Calculated properties

Task: estimate the MS-B86bl result for a Co dopant on a vanadium site (Co_V) in AlB2-type vanadium diboride (#191) (25% Co doping).
Answer: density of states within about 0.4 eV of the Fermi level 0.450 states/eV per atom

Q: What does PBEsol give for a Ti dopant on a vanadium site (Ti_V) in tetragonal Mg-V-Ni compound Mg2VNi9 (#123) (1 of 4 replaced) (remark: doubtful: the average over energy may be far from the value at the Fermi level itself, and can even change the other way)?
A: The density of states within about 0.4 eV of the Fermi level is 1.002 states/eV per atom and the spin polarisation near the Fermi level is -29.29 %.

Task: estimate the MS1 result for orthorhombic ScPd4ZnInGa (#71).
Answer: density of states within about 0.4 eV of the Fermi level 0.353 states/eV per atom

Q: What does HISS give for cubic Ta-Mn-Rh compound TaMn4Rh (#216) (remark: doubtful: the average over energy may be far from the value at the Fermi level itself, and can even change the other way)?
A: The density of states within about 0.4 eV of the Fermi level is 0.749 states/eV per atom.

Q: What does HSEsol give for a P dopant on a N site (PN) (site 5 of 6) in monoclinic tantalum molybdenum nitride TaMo7N8 (#8) (1 of 16 replaced)?
A: The density of states within about 0.4 eV of the Fermi level is 0.279 states/eV per atom.

Task: estimate the r²SCAN-L result for hexagonal tantalum tungsten silicide TaWSi (#189).
Answer: density of states within about 0.4 eV of the Fermi level 0.368 states/eV per atom

Task: estimate the MS1 result for a vanadium dopant on a Ti site (12-fold site) in tetragonal titanium boride Ti3B2 (#127) (1 of 18 replaced).
Answer: density of states within about 0.4 eV of the Fermi level 0.893 states/eV per atom

Q: What does r2SCAN give for a neutral Y-site vacancy (VY) in rhombohedral calcium yttrium sulfide Ca5Y3S8 (#166) (32-atom simulation cell)?
A: The density of states within about 0.4 eV of the Fermi level is 0.201 states/eV per atom.

Q: What does r2SCAN give for a neutral Ti-site vacancy (VTi) (site 1 of 3) in triclinic titanium nitride Ti5N2 (#2) (28-atom simulation cell)?
A: The density of states within about 0.4 eV of the Fermi level is 0.752 states/eV per atom.

Task: estimate the PBEsol result for an As dopant on a Sb site (AsSb) (4-fold site) in tetragonal barium palladium antimonide BaPd2Sb2 (#129) (1 of 12 replaced) (remark: doubtful: it relaxed to a cell whose proportions differ from the given one's by over 8%).
Answer: density of states within about 0.4 eV of the Fermi level 0.512 states/eV per atom

Q: What does HISS give for a neutral Ag antisite on the Mg site (AgMg) in tetragonal Mg-Y-Ag compound MgY2Ag5 (#139) (32-atom simulation cell)?
A: The density of states within about 0.4 eV of the Fermi level is 0.403 states/eV per atom.

Q: What does PBEsol give for a neutral Mg-on-Pd antisite in Mg3Pd (P63cm) (24-atom cell)?
A: The density of states within about 0.4 eV of the Fermi level is 0.402 states/eV per atom.

Q: What does r2SCAN give for a neutral Ag antisite on the Ni site (AgNi) in hexagonal Ni-Ag-In compound Ni3AgIn2 (#187) (36-atom simulation cell)?
A: The density of states within about 0.4 eV of the Fermi level is 0.633 states/eV per atom.

Task: estimate the r2SCAN result for an In dopant on a Nb site (InNb) (site 1 of 2) in trigonal Nb2W3Si3C8 (#156) (25% In doping).
Answer: density of states within about 0.4 eV of the Fermi level 0.395 states/eV per atom

Q: What does r²SCAN+rVV10 give for monoclinic copper bismuth oxide Cu2BiO4 (#15)?
A: The density of states within about 0.4 eV of the Fermi level is 0.300 states/eV per atom, the spin polarisation near the Fermi level is 62.28 % and the largest spin moment on one atom is 0.330 μB.

Q: What does LDA give for antiperovskite MgCo3C (#221)?
A: The density of states within about 0.4 eV of the Fermi level is 0.967 states/eV per atom, the spin polarisation near the Fermi level is -22.62 % and the largest spin moment on one atom is 0.298 μB.